DFT results

decomposition Mo((CH3)3CN)2(N(CH3)2)2(a) → Mo((CH3)3CN)2(N(CH3)2)(a) + N(CH3)2(a) on pre-covered Mo(110), 5.7 CH3 nm⁻², lateral cell area: 1.75 nm² by r2SCAN+rVV10//rev-vdW-DF2 (remark: the same calculation in rev-vdW-DF2 missed its lab check on clean surfaces' barriers; the saddle has no imaginary mode on a rigid slab; getting through the layer probably has a higher barrier; it binds differently on the clean surface) → E_TS(covered) − E_TS(clean), both relative to the gas phase 3.76 eV